Computed values

amorphous In2O3, metal with a share of the trapped electrons at an O vacancy (charge 0) by HSE06 ΔSCF on r²SCAN geometries (remark: not checked against measurements; a learned potential made the glass; most sites may ionize in a larger cell; some sites aren't minima in HSE06; some sites include a lasting rearrangement of the glass) => mean shift in In 3d core-electron binding energy (ΔCEBE) across the 11 sites whose first coordination shell is 5 O, measured from the In average in the defect-free film -0.33 eV